Calculated properties

r2SCAN predicts that Y3Ag5Zn6 (Immm) has a mean Bader atomic volume of yttrium of 16.7 Å3, a mean Bader atomic volume of silver of 23.0 Å3 and a mean Bader atomic volume of zinc of 16.6 Å3. r²SCAN + spin-orbit coupling gives K2TcBrCl5 (I4mm) a magnetocrystalline anisotropy constant of -0.24 MJ/m³ and a MCA energy of -0.35 meV per magnetic atom. r2SCAN gives Sr2Pd6GaAs (R-3m) a nearest-neighbour Pd–As distance of 2.41 Å, a nearest-neighbour Pd–Ga distance of 2.47 Å and a nearest-neighbour Sr–Pd distance of 3.21 Å. r²SCAN+rVV10 predicts that NH₄(C₂HO₄)(C₂H₂O₄)·2H₂O (P-1) has an electron density-of-states effective mass of 8.8 mₑ, a 300 K effective density of conduction-band states N_C of 6.5e+20 per cm³, a gap to the next-higher conduction band of 0.30 eV, a m_h of 17 mₑ, a m_h* (DOS) of 11 mₑ and an effective density of states for holes at T = 300 K of 9.5e+20 per cm³.